formula	symmetry	system	method	surface formation energy [J m-2]
orthorhombic Rh3MgSr3	Cmcm	(1 0 0) surface plane, outermost layer Rh3MgSr3, subsurface Rh3MgSr3	r2SCAN meta-GGA	1.01